Compound, Symmetry, Case, Theory, Result, lab value
Cu4Zn3, R-3, "Cd_Zn center, 1 of 12 replaced", DFT-r2SCAN, cell length a 10.95 Å; unit cell dimension c 5.068 Å; mean distance between the dopant and its 8 nearest neighbours 2.658 Å; change in average atomic volume 1.987 %, -
CsBiN, C2/m, "C substituting for N, 1 in 8", DFT-r2SCAN, cell length a 9.458 Å; unit-cell edge length b 5.435 Å; unit cell dimension c 9.645 Å; average distance from the dopant atom to the nearest neighboring atom 1.170 Å; change in average atomic volume 4.411 %, -
TaWMo2Se8, Cm, "Nb_Mo center (site 1 of 2), 1 of 4 replaced", r2SCAN+D3(BJ), cell length a 26.38 Å; unit-cell edge length b 3.361 Å; unit cell dimension c 5.826 Å; mean distance between the dopant and its 6 nearest neighbours 2.572 Å; change in average atomic volume 0.821 %, -
DyTlSe2, R-3m, -, DFT-PBEsol, cell length a 4.113 Å; unit cell dimension c 22.66 Å; mass per unit volume 7.875 g/cm³; average nearest-neighbor distance 2.947 Å; minimum atomic pair distance r_min 2.849 Å, "a = 4.19 Å (α-NaFeO2 type), density 7.44 g/cm³ (α-NaFeO2 type, X-ray)"
MgCd5Te6, P2, "Bi_Cd center (site 3 of 3), 1 of 10 replaced", DFT-r2SCAN, cell length a 6.666 Å; unit-cell edge length b 6.658 Å; unit cell dimension c 10.30 Å; mean distance between the dopant and its 4 nearest neighbours 3.079 Å; change in average atomic volume 2.778 %, -
ordered CoGe0.5Si0.5, R3, "Zn_Ge center (site 2 of 2), 1 of 8 replaced", DFT-r2SCAN, cell length a 6.319 Å; unit cell dimension c 15.71 Å; mean distance between the dopant and its 13 nearest neighbours 2.609 Å; change in average atomic volume 0.628 %, -
Fe5NiB6, Amm2, "P substituting for B (site 1 of 4), 1 in 18", DFT-PBEsol, cell length a 9.293 Å; unit-cell edge length b 2.779 Å; unit cell dimension c 7.281 Å; mean distance between the dopant and its 9 nearest neighbours 2.146 Å; change in average atomic volume 1.766 %, -
N5S5Cl, C2/c, "I_Cl center, 1 of 4 replaced", r2SCAN+D3(BJ), cell length a 8.008 Å; unit-cell edge length b 14.25 Å; unit cell dimension c 7.475 Å; mean distance between the dopant and its 16 nearest neighbours 3.611 Å; change in average atomic volume 5.059 %, -